Computed values

formula; system; functional; remark; result
gaseous BMe2(CH2tBu)⁺; doublet, cation of: dimethyl(neopentyl)borane; ωB97X-D3(BJ); -; zero-point energy 6.134 eV
Y-doped tetragonal (P42/nmc) Hf0.5Zr0.5O2 with Y on 6.25% of cation sites and compensating vacancies on 1.56% of O sites; in-plane lattice fixed to the polar phase's (001) plane at +1% biaxial strain, most stable orientation of this phase, one Hf15Zr15Y2O63 special quasirandom structure; LDA; "not checked against measurements; the tetragonal cell is distorted, and is tetragonal only on average"; "shortest edge of the pseudocubic cell 5.023 Å; middle edge of the pseudocubic cell 5.062 Å; longest edge of the pseudocubic cell 5.259 Å"